orthorhombic TlEuPS$_{4}$ in Pnma, #62 by r2SCAN+U -> ⟨μ$_{spin}$(Eu)⟩ including induced moments 6.98 μB
tetragonal Sr$_{2}$NiO$_{3}$Cl in P4/nmm, #129 by DFT (r2SCAN) -> ⟨μ$_{spin}$(Ni)⟩ including induced moments 1 μB